DFT results

* ScWTcOs (#216): phonons alone in PBEsol, at 300 K, with spin-orbit coupling ρph(300 K) with SOC 9.89 uOhm cm, electron λ_mfp (300 K, with SOC) 39.6 nm
* Lu2IrPd (Fm-3m): phonons alone in PBEsol, at 300 K, with spin-orbit coupling ρph(300 K) with SOC 6.74 uOhm cm, electron λ_mfp (300 K, with SOC) 17.8 nm
* Li2PdPtH2 (Pmmm): phonons alone in PBEsol, at 300 K, with spin-orbit coupling ρph(300 K) with SOC 3.79 uOhm cm, electron λ_mfp (300 K, with SOC) 25.6 nm